{"compound": "SnPt2S2Te2Se2", "space_group": "Cm", "method": "rMS-RPBEl", "remark": "doubtful: it includes the strain energy of another functional's geometry", "excess enthalpy over a mechanical mixture of C2/m SnPt2S2Se4 and C2/m SnPt2S2Te4 [meV atom⁻¹]": 8.378}